crystal; space group; system; functional; result
hafnium sulfide Hf5S8; R-3m; -; DFT-r2SCAN; volume per atom 20.4 Å^3/atom
C; Fd-3m; Li on C's site; r2SCAN with HSE06 band edges; "number of unpaired electrons (q = +1) 2; number of unpaired electrons (q = 0) 1; number of unpaired electrons (q = -2) 1; number of unpaired electrons (q = -3) 0.00"